When N2H4 adsorbed on β-Si3N4(0001) with 6.0 OH and 6.0 NH per nm² (coverage 0.67 per nm², intact) is calculated with rev-vdW-DF2//r2SCAN+rVV10 (remark: not checked against measurements; the surface is metastable, as it has a lower form), the electronic adsorption energy ΔE_ads, exothermic negative is -0.86 eV. When SiH(NMe2)3 adsorbed on bare Ru(0001) (0.99 intact molecules per nm²) is calculated with r2SCAN+rVV10 (remark: this method missed its lab check; at best metastable, as a reacted form is lower in r2SCAN+rVV10), the electronic adsorption energy ΔE_ads, exothermic negative is -2.13 eV. We ran r2SCAN+rVV10//rev-vdW-DF2 on SiHF3 on the (110) surface of molybdenum (remark: the same calculation in rev-vdW-DF2 missed its lab check; some starts fell apart, so it may be short-lived) and found that its adsorbate binding energy (negative = attractive) is -0.34 eV and its E_form (ref. HF(g), SiH4(g), H2(g)) is -4.49 eV. We ran optB88-vdW//rev-vdW-DF2 on PH3 adsorbed at the Ru/Si-terminated (110) face of CsCl-type RuSi (remark: the same calculation in rev-vdW-DF2 missed its lab check; some starts fell apart, so it may be short-lived) and found that its adsorbate binding energy (negative = attractive) is -1.41 eV. When MeOH adsorbed on hydroxylated wurtzite ZnO(10-10), with 3.0 terminal OH, 3.0 bridging OH and 3.0 H2O per nm² (0.75 intact molecules per nm²) is calculated with ωB97M-V//r2SCAN+rVV10 (remark: not checked against measurements), the electronic adsorption energy ΔE_ads, exothermic negative is -0.63 eV. We ran ωB97M-V//r2SCAN+rVV10 on Cl2 on the fully Si–H terminated Si(110) surface (0.80 intact molecules per nm²) (remark: not checked against measurements; at best metastable, as a reacted form is lower in r2SCAN+rVV10) and found that its electronic adsorption energy ΔE_ads, exothermic negative is -0.14 eV. When PhSH adsorbed on 4H-SiC(0001), with one OH on each top Si atom (1.02 intact molecules per nm²) is calculated with r2SCAN+rVV10 (remark: not checked against measurements; an idealized termination), the electronic adsorption energy ΔE_ads, exothermic negative is -0.60 eV. We ran rev-vdW-DF2//r2SCAN+rVV10 on SiF4 on α-cristobalite SiO2(101) with 4.9 single silanols per nm² (0.61 intact molecules per nm²) (remark: the same calculation in r2SCAN+rVV10 missed its lab check) and found that its electronic adsorption energy ΔE_ads, exothermic negative is -0.25 eV. We ran RPBE-D3//r2SCAN+rVV10 on CoCp(CO)2 adsorbed on fluorinated α-Al2O3(0001), with 15.3 bridging F per nm² (coverage 0.73 per nm², intact) (remark: not checked against measurements) and found that its electronic adsorption energy ΔE_ads, exothermic negative is -0.46 eV. We ran rev-vdW-DF2 on Cu(dmap)2 adsorbed on Al-terminated θ-CuAl2(001) precovered with 3.8 CH3 per nm² (1.83 nm² cell, dmap: 1-dimethylamino-2-propoxide) (remark: this method missed its lab check on clean surfaces; the surface itself rearranges; the layer rearranges into a higher form than its reference, and a lower one may exist; the search may have missed a lower arrangement of the layer) and found that its adsorbate binding energy (negative = attractive) is -4.56 eV. We ran r2SCAN+rVV10//rev-vdW-DF2 on the Cl adatom on Si-terminated tetragonal MoSi2(112) at an initial N coverage of 9.7 nm⁻² (supercell area of 1.24 nm²) (remark: the same calculation in rev-vdW-DF2 missed its lab check on clean surfaces; the surface itself rearranges; the layer has a lower arrangement that the search missed; may include a further rebuilding of the surface) and found that its adsorbate binding energy (negative = attractive) is -4.24 eV and its ΔΔE_ads vs. clean surface (positive = weaker binding) is -0.37 eV. When dicobalt hexacarbonyl tert-butylacetylene adsorbed on chlorinated monoclinic HfO2(-111), with 2.3 terminal Cl and 6.9 bridging Cl per nm² (0.76 intact molecules per nm²) is calculated with ωB97M-V//r2SCAN+rVV10 (remark: not checked against measurements), the electronic adsorption energy ΔE_ads, exothermic negative is -0.93 eV. When NH3 on the (111) surface of rhodium precovered with 7.0 chlorine atoms per nm² (supercell area of 1.01 nm²) is calculated with RPBE//rev-vdW-DF2 (remark: the same calculation in rev-vdW-DF2 missed its lab check on clean surfaces), the adsorbate binding energy (negative = attractive) is -0.52 eV and the ΔΔE_ads vs. clean surface (positive = weaker binding) is 0.06 eV. When HCHO on the (111) surface of iridium is calculated with optB88-vdW//rev-vdW-DF2 (remark: the same calculation in rev-vdW-DF2 missed its lab check; some starts fell apart, so it may be short-lived), the adsorbate binding energy (negative = attractive) is -1.03 eV and the E_form (ref. CH4(g), H2O(g), H2(g)) is 1.23 eV. When trimethyl(pyrrolidino)silane adsorbed on TiN(111), with a full layer of O in the places of the next N (1.08 intact molecules per nm²) is calculated with r2SCAN+rVV10 (remark: not checked against measurements; an idealized termination; a bond of the surface opens), the electronic adsorption energy ΔE_ads, exothermic negative is -1.49 eV. We ran vdW-DF2 on AlCl3 adsorbed on Cu(100), with half a layer of Cl in fourfold hollows (c(2×2)) (0.99 intact molecules per nm²) (remark: not checked against measurements; may include a relaxation of the slab itself; counts from the monomer, though the vapour can be largely dimers) and found that its electronic adsorption energy ΔE_ads, exothermic negative is -0.57 eV. When iPrOH adsorbed on bare monoclinic ZrO2(-111) (coverage 0.75 per nm², intact) is calculated with ωB97M-V//r2SCAN+rVV10, the electronic adsorption energy ΔE_ads, exothermic negative is -1.58 eV.